Simulation summary

## Mn (R-3m), -2% biaxial strain in the (0001) plane
PBEsol results
lowest zone-center optical phonon frequency (negative if imaginary): 148.4 cm⁻¹